Relaxed structures from a DFT study of these cases:
- H2 adsorbed on Cu2O(100) with 5.6 bridging OH per nm² (a model of copper's native oxide), carrying the product of O-H* + Mo(MeCp)(CO)2(NO) → O-Mo(CO)2(NO)* + MeCpH
- the reaction Mo(CO)2(NO)* + H2 → MoH(CO)2(NO)* + H* (with that H on an atom that held the fragment) on Cu2O(100) with 5.6 bridging OH per nm² (a model of copper's native oxide), carrying the product of O-H* + Mo(MeCp)(CO)2(NO) → O-Mo(CO)2(NO)* + MeCpH
- the reaction Mo(CO)2(NO)* + H2 → Mo(CO)(NO)(H2)* + CO on Cu2O(100) with 5.6 bridging OH per nm² (a model of copper's native oxide), carrying the product of O-H* + Mo(MeCp)(CO)2(NO) → O-Mo(CO)2(NO)* + MeCpH

They can include metastable forms and reference structures, such as a clean host or a free molecule. Learned potentials proposed many of the starting structures, and made any amorphous part.

A slab (C2Cu64H15MoNO43), relaxed in r2SCAN+rVV10 with the first 56 atoms held:
126
Lattice="11.9648 0 0 0 11.9648 0 0 0 27.5" pbc="T T F"
H 2.984 0.804 6.008
H 8.967 0.816 6.012
H 5.975 3.802 6.002
H 11.955 3.81 6.005
H 2.991 6.791 6.003
H 8.97 6.787 6
H 5.982 9.79 6.003
H 11.963 9.783 6.015
O 5.976 2.989 6.521
O 11.957 2.994 6.521
O 2.989 5.976 6.522
O 8.971 5.975 6.521
O 5.98 8.975 6.521
O 11.962 8.967 6.53
O 2.984 11.954 6.526
O 8.966 11.963 6.525
Cu 1.565 0.014 7.71
Cu 4.402 0.014 7.711
Cu 7.549 0.019 7.711
Cu 10.384 0.017 7.71
Cu 1.411 3.013 7.706
Cu 4.558 3.011 7.706
Cu 7.394 3.013 7.707
Cu 10.54 3.014 7.707
Cu 1.57 6.001 7.706
Cu 4.406 5.999 7.708
Cu 7.552 5.999 7.706
Cu 10.388 6.001 7.708
Cu 1.416 8.988 7.714
Cu 4.563 8.997 7.706
Cu 7.397 8.995 7.708
Cu 10.542 8.988 7.713
O 5.975 0.001 8.656
O 2.984 2.989 8.651
O 8.967 2.991 8.653
O 5.98 5.982 8.652
O 11.962 5.983 8.652
O 2.992 8.972 8.655
O 8.968 8.971 8.656
O 11.957 11.963 8.655
Cu 2.983 1.487 9.713
Cu 5.978 1.505 9.71
Cu 8.969 1.488 9.714
Cu 11.959 1.503 9.708
Cu 2.985 4.491 9.708
Cu 5.98 4.481 9.716
Cu 8.97 4.493 9.71
Cu 11.96 4.482 9.714
Cu 2.989 7.469 9.715
Cu 5.978 7.486 9.708
Cu 8.969 7.469 9.718
Cu 11.961 7.485 9.71
Cu 2.986 10.476 9.71
Cu 5.977 10.463 9.717
Cu 8.969 10.476 9.71
Cu 11.958 10.46 9.715
O 0.013 2.989 10.789
O 5.959 2.99 10.787
O 2.995 5.976 10.79
O 8.953 5.981 10.792
O 6.034 8.97 10.794
O 11.91 8.97 10.788
O 2.987 11.963 10.793
O 8.956 11.96 10.791
Cu 10.475 2.99 11.848
Cu 1.477 8.966 11.799
Cu 4.495 8.966 11.804
Cu 1.485 0.029 11.858
Cu 10.448 0.037 11.856
Cu 1.495 2.982 11.88
Cu 4.482 2.983 11.878
Cu 7.451 2.992 11.853
Cu 1.491 5.932 11.851
Cu 10.446 5.932 11.854
Cu 4.487 5.975 11.872
Cu 7.48 5.99 11.883
Cu 7.481 8.975 11.94
Cu 10.413 8.971 11.851
Cu 7.48 11.948 11.877
Cu 4.482 11.958 11.87
O 2.98 8.962 12.844
O 11.941 0.072 12.919
O 8.963 2.998 12.891
O 11.945 5.879 12.907
O 5.99 5.987 12.943
O 5.989 11.944 12.937
O 2.993 2.977 12.95
O 8.984 8.977 13.012
Cu 2.919 7.398 13.82
Cu 0.101 7.479 13.799
Cu 0.109 10.439 13.814
Cu 2.913 10.524 13.822
Cu 2.935 1.406 13.892
Cu 8.966 1.446 13.864
Cu 5.959 1.555 13.879
Cu 11.919 1.607 13.923
Cu 5.96 4.41 13.883
Cu 11.921 4.352 13.921
Cu 8.966 4.541 13.881
Cu 2.944 4.55 13.889
Cu 5.748 7.55 13.869
Cu 5.741 10.381 13.863
Cu 9.089 7.419 14.001
Cu 9.094 10.523 14.008
O 0.357 8.952 14.812
O 5.881 2.981 15.048
O 2.798 5.994 15.023
O 5.44 8.967 15.002
O 2.78 11.928 15.025
O 8.913 0.055 15.07
O 8.911 5.932 15.085
O 11.814 2.981 15.152
H 6.647 2.98 15.634
H 9.614 0.143 15.726
H 0.618 2.978 15.734
H 9.624 5.864 15.732
H 3.53 6.027 15.65
H 6.089 8.979 15.719
H 3.504 11.895 15.661
Mo 10.737 8.96 16.012
C 8.807 9.11 16.422
O 7.691 9.181 16.731
C 10.963 10.465 17.23
N 10.845 7.822 17.401
O 11.09 11.368 17.937
O 10.944 7.082 18.306

A slab (C2Cu64H15MoNO43), relaxed in r2SCAN+rVV10 with the first 56 atoms held:
126
Lattice="11.9648 0 0 0 11.9648 0 0 0 27.5" pbc="T T F"
H 2.984 0.804 6.008
H 8.967 0.816 6.012
H 5.975 3.802 6.002
H 11.955 3.81 6.005
H 2.991 6.791 6.003
H 8.97 6.787 6
H -0.001 9.783 6.015
H 5.982 9.79 6.003
O 5.976 2.989 6.521
O 11.957 2.994 6.521
O 2.989 5.976 6.522
O 8.971 5.975 6.521
O 5.98 8.975 6.521
O 11.962 8.967 6.53
O 2.984 11.954 6.526
O 8.966 11.963 6.525
Cu 1.565 0.014 7.71
Cu 4.402 0.014 7.711
Cu 7.549 0.019 7.712
Cu 10.384 0.017 7.71
Cu 1.411 3.013 7.706
Cu 4.558 3.011 7.706
Cu 7.394 3.013 7.707
Cu 10.54 3.014 7.707
Cu 1.57 6.001 7.706
Cu 4.406 5.999 7.708
Cu 7.552 5.999 7.706
Cu 10.388 6.001 7.708
Cu 1.416 8.988 7.714
Cu 4.563 8.997 7.706
Cu 7.397 8.995 7.708
Cu 10.542 8.988 7.713
O 5.975 0.001 8.656
O 2.984 2.988 8.651
O 8.967 2.99 8.653
O 5.98 5.982 8.652
O 11.962 5.983 8.652
O 2.992 8.972 8.655
O 8.968 8.971 8.656
O 11.957 11.963 8.655
Cu 2.983 1.487 9.714
Cu 5.978 1.505 9.71
Cu 8.969 1.488 9.714
Cu 11.958 1.503 9.708
Cu 2.985 4.491 9.708
Cu 5.98 4.481 9.716
Cu 8.97 4.493 9.71
Cu 11.96 4.482 9.714
Cu 2.989 7.469 9.715
Cu 5.978 7.486 9.708
Cu 8.969 7.469 9.718
Cu 11.961 7.485 9.71
Cu 2.986 10.476 9.71
Cu 5.977 10.464 9.718
Cu 8.969 10.476 9.71
Cu 11.958 10.46 9.715
O 0.01 2.99 10.789
O 5.962 2.99 10.788
O 2.986 5.977 10.79
O 8.954 5.98 10.793
O 6.013 8.971 10.794
O 11.937 8.97 10.788
O 2.986 11.962 10.792
O 8.955 11.96 10.791
Cu 1.489 8.968 11.823
Cu 4.492 8.967 11.83
Cu 10.431 8.967 11.836
Cu 1.488 0.03 11.86
Cu 10.45 0.037 11.852
Cu 1.493 2.985 11.878
Cu 4.481 2.985 11.876
Cu 7.454 2.986 11.856
Cu 10.475 2.987 11.851
Cu 1.487 5.939 11.858
Cu 10.449 5.934 11.854
Cu 4.476 5.978 11.872
Cu 7.471 5.984 11.873
Cu 7.473 8.968 11.919
Cu 4.478 11.956 11.873
Cu 7.475 11.951 11.874
O 11.943 0.076 12.916
O 2.991 2.983 12.946
O 8.965 2.987 12.898
O 11.944 5.894 12.916
O 5.981 5.983 12.937
O 2.985 8.967 12.881
O 5.984 11.95 12.936
O 8.986 8.969 12.979
Cu 2.92 7.401 13.846
Cu 0.073 7.491 13.818
Cu 0.072 10.444 13.819
Cu 2.92 10.533 13.846
Cu 2.942 1.414 13.893
Cu 8.946 1.433 13.87
Cu 5.95 1.559 13.882
Cu 11.911 1.609 13.921
Cu 5.949 4.409 13.882
Cu 11.911 4.362 13.922
Cu 8.931 4.541 13.87
Cu 2.943 4.554 13.892
Cu 5.825 7.548 13.88
Cu 5.821 10.386 13.879
Cu 9.001 7.407 13.953
Cu 9.019 10.532 13.95
O 0.236 8.967 14.844
O 2.8 5.989 15.036
O 5.597 8.967 15.023
O 2.799 11.943 15.037
O 8.862 0.03 15.061
O 5.864 2.984 15.052
O 11.794 2.985 15.145
O 8.834 5.944 15.06
H 6.628 2.984 15.642
H 9.582 0.071 15.703
H 0.591 2.986 15.738
H 9.545 5.903 15.712
H 3.532 6.017 15.664
H 6.274 8.972 15.718
H 3.53 11.916 15.666
Mo 10.555 8.968 15.955
N 8.842 9.007 16.581
O 7.715 9.045 16.936
C 10.964 7.583 17.275
C 11.025 10.299 17.31
O 11.178 6.768 18.059
O 11.274 11.08 18.118

A slab (CCu64H17MoNO42), relaxed in r2SCAN+rVV10 with the first 56 atoms held:
126
Lattice="11.9648 0 0 0 11.9648 0 0 0 27.5" pbc="T T F"
H 2.984 0.804 6.008
H 8.967 0.816 6.012
H 5.975 3.802 6.002
H 11.955 3.81 6.005
H 2.991 6.791 6.003
H 8.97 6.787 6
H -0.001 9.783 6.015
H 5.982 9.79 6.003
O 5.976 2.989 6.521
O 11.957 2.994 6.521
O 2.989 5.976 6.522
O 8.971 5.975 6.521
O 5.98 8.975 6.521
O 11.962 8.967 6.53
O 2.984 11.954 6.526
O 8.966 11.963 6.525
Cu 1.565 0.014 7.71
Cu 4.402 0.014 7.711
Cu 7.549 0.019 7.712
Cu 10.384 0.017 7.71
Cu 1.411 3.013 7.706
Cu 4.558 3.011 7.706
Cu 7.394 3.013 7.707
Cu 10.54 3.014 7.707
Cu 1.57 6.001 7.706
Cu 4.406 5.999 7.708
Cu 7.552 5.999 7.706
Cu 10.388 6.001 7.708
Cu 1.416 8.988 7.714
Cu 4.563 8.997 7.706
Cu 7.397 8.995 7.708
Cu 10.542 8.988 7.713
O 5.975 0.001 8.656
O 2.984 2.988 8.651
O 8.967 2.99 8.653
O 5.98 5.982 8.652
O 11.962 5.983 8.652
O 2.992 8.972 8.655
O 8.968 8.971 8.656
O 11.957 11.963 8.655
Cu 2.983 1.487 9.714
Cu 5.978 1.505 9.71
Cu 8.969 1.488 9.714
Cu 11.958 1.503 9.708
Cu 2.985 4.491 9.708
Cu 5.98 4.481 9.716
Cu 8.97 4.493 9.71
Cu 11.96 4.482 9.714
Cu 2.989 7.469 9.715
Cu 5.978 7.486 9.708
Cu 8.969 7.469 9.718
Cu 11.961 7.485 9.71
Cu 2.986 10.476 9.71
Cu 5.977 10.464 9.718
Cu 8.969 10.476 9.71
Cu 11.958 10.46 9.715
O 0.022 2.989 10.786
O 5.957 2.99 10.788
O 2.989 5.977 10.79
O 8.954 5.98 10.793
O 6.024 8.971 10.795
O 11.94 8.97 10.787
O 2.968 11.962 10.793
O 8.946 11.96 10.791
Cu 7.453 2.996 11.848
Cu 10.485 2.987 11.843
Cu 1.491 8.965 11.825
Cu 4.502 8.967 11.831
Cu 10.437 8.968 11.838
Cu 1.47 0.019 11.866
Cu 10.439 0.032 11.854
Cu 1.499 2.982 11.882
Cu 4.478 2.983 11.879
Cu 1.493 5.938 11.861
Cu 10.451 5.936 11.852
Cu 4.479 5.982 11.873
Cu 7.473 5.989 11.875
Cu 7.482 8.973 11.927
Cu 4.462 11.952 11.87
Cu 7.458 11.95 11.863
O 11.926 0.053 12.925
O 8.972 3 12.881
O 11.947 5.888 12.913
O 5.983 5.989 12.939
O 2.991 8.959 12.877
O 5.969 11.95 12.929
O 2.992 2.979 12.956
O 8.998 8.97 12.989
Cu 8.878 1.45 13.849
Cu 2.937 7.395 13.847
Cu 0.07 7.479 13.825
Cu 0.072 10.421 13.829
Cu 2.913 10.522 13.844
Cu 2.94 1.404 13.894
Cu 5.941 1.562 13.873
Cu 11.906 1.594 13.919
Cu 5.946 4.412 13.88
Cu 11.922 4.354 13.916
Cu 8.943 4.543 13.867
Cu 2.96 4.553 13.896
Cu 9.006 7.397 13.949
Cu 5.843 7.554 13.884
Cu 5.847 10.389 13.884
Cu 8.951 10.524 13.967
O 0.233 8.947 14.858
O 8.706 0.047 15.025
O 5.861 2.986 15.049
O 2.847 5.988 15.047
O 5.64 8.973 15.031
O 2.799 11.931 15.037
O 11.813 2.976 15.138
O 8.845 5.938 15.065
H 6.631 2.983 15.631
H 3.606 6.016 15.641
H 9.349 0.102 15.742
H 0.622 2.963 15.715
H 9.565 5.907 15.706
H 6.327 8.954 15.721
H 3.537 11.901 15.657
Mo 10.503 9.041 15.911
N 8.824 8.87 16.56
H 11.112 7.705 16.947
O 7.703 8.707 16.929
C 10.734 10.579 17.07
H 11.276 8.46 17.405
O 10.837 11.514 17.741

A slab (CCu64H17MoNO42), relaxed in r2SCAN+rVV10 with the first 56 atoms held:
126
Lattice="11.9648 0 0 0 11.9648 0 0 0 27.5" pbc="T T F"
H 2.984 0.804 6.008
H 8.967 0.816 6.012
H 5.975 3.802 6.002
H 11.955 3.81 6.005
H 2.991 6.791 6.003
H 8.97 6.787 6
H -0.001 9.783 6.015
H 5.982 9.79 6.003
O 5.976 2.989 6.521
O 11.957 2.994 6.521
O 2.989 5.976 6.522
O 8.971 5.975 6.521
O 5.98 8.975 6.521
O 11.962 8.967 6.53
O 2.984 11.954 6.526
O 8.966 11.963 6.525
Cu 1.565 0.014 7.71
Cu 4.402 0.014 7.711
Cu 7.549 0.019 7.712
Cu 10.384 0.017 7.71
Cu 1.411 3.013 7.706
Cu 4.558 3.011 7.706
Cu 7.394 3.013 7.707
Cu 10.54 3.014 7.707
Cu 1.57 6.001 7.706
Cu 4.406 5.999 7.708
Cu 7.552 5.999 7.706
Cu 10.388 6.001 7.708
Cu 1.416 8.988 7.714
Cu 4.563 8.997 7.706
Cu 7.397 8.995 7.708
Cu 10.542 8.988 7.713
O 5.975 0.001 8.656
O 2.984 2.988 8.651
O 8.967 2.99 8.653
O 5.98 5.982 8.652
O 11.962 5.983 8.652
O 2.992 8.972 8.655
O 8.968 8.971 8.656
O 11.957 11.963 8.655
Cu 2.983 1.487 9.714
Cu 5.978 1.505 9.71
Cu 8.969 1.488 9.714
Cu 11.958 1.503 9.708
Cu 2.985 4.491 9.708
Cu 5.98 4.481 9.716
Cu 8.97 4.493 9.71
Cu 11.96 4.482 9.714
Cu 2.989 7.469 9.715
Cu 5.978 7.486 9.708
Cu 8.969 7.469 9.718
Cu 11.961 7.485 9.71
Cu 2.986 10.476 9.71
Cu 5.977 10.464 9.718
Cu 8.969 10.476 9.71
Cu 11.958 10.46 9.715
O 0.008 2.989 10.787
O 5.964 2.99 10.788
O 2.988 5.977 10.79
O 8.964 5.981 10.793
O 6.009 8.97 10.794
O 11.95 8.97 10.786
O 2.972 11.962 10.793
O 8.948 11.961 10.792
Cu 1.493 8.964 11.835
Cu 4.492 8.966 11.836
Cu 10.444 8.978 11.831
Cu 1.475 0.011 11.866
Cu 10.442 0.026 11.853
Cu 1.491 2.979 11.877
Cu 4.482 2.979 11.874
Cu 7.458 2.998 11.852
Cu 10.477 2.993 11.856
Cu 1.492 5.94 11.861
Cu 10.457 5.943 11.858
Cu 4.477 5.973 11.872
Cu 7.479 5.986 11.873
Cu 7.475 8.982 11.912
Cu 4.465 11.949 11.871
Cu 7.46 11.95 11.864
O 11.93 0.031 12.924
O 2.991 2.975 12.943
O 8.966 3.014 12.9
O 11.951 5.896 12.92
O 5.983 5.976 12.935
O 2.989 8.957 12.893
O 5.972 11.942 12.931
O 8.994 8.989 12.964
Cu 0.076 7.489 13.829
Cu 0.067 10.409 13.845
Cu 2.949 1.405 13.889
Cu 8.88 1.453 13.852
Cu 5.945 1.559 13.868
Cu 11.912 1.575 13.911
Cu 5.971 4.407 13.888
Cu 11.926 4.354 13.913
Cu 2.954 4.544 13.891
Cu 8.958 4.56 13.887
Cu 2.938 7.387 13.853
Cu 9.067 7.407 13.906
Cu 5.828 7.542 13.877
Cu 5.851 10.379 13.885
Cu 2.921 10.523 13.855
Cu 8.956 10.522 13.972
O 0.221 8.944 14.89
O 8.705 0.047 15.025
O 2.843 5.975 15.045
O 5.641 8.96 15.029
O 2.819 11.938 15.041
O 5.892 2.978 15.055
O 11.811 2.963 15.117
O 9.072 5.968 15.065
H 6.675 2.947 15.618
H 3.599 5.998 15.644
H 9.342 0.108 15.746
H 0.605 2.955 15.713
H 8.318 6.044 15.664
H 6.335 8.91 15.711
H 3.564 11.911 15.653
Mo 10.492 9.025 15.936
N 8.823 8.714 16.535
O 7.713 8.378 16.839
H 11.146 7.706 16.983
C 10.617 10.572 17.096
H 11.273 8.445 17.444
O 10.663 11.517 17.762
